monoclinic InGa2As3 (P2_1), Si atom occupying a Ga lattice site (Si_Ga) (site 1 of 2), 1 in 8 by PBE+D3 -> calculated energy gap between occupied and unoccupied states 0.000 eV